DFT results

At the r2SCAN+SOC level, SrAl2Zn2Ga2 (space group #166) shows a near-Fermi-level density of states (DOS, window half-width ≈ 0.2 eV) of 0.305 states/eV per atom.

According to DFT-r2SCAN, Ba3SrTaNbO9 (space group #156) (remark: doubtful: the cell and its end members may not have kept one structure) has a mixing energy relative to Ba3SrTa2O9 and Ba3SrNb2O9 in the P-3m1 structure of -0.216 meV per atom.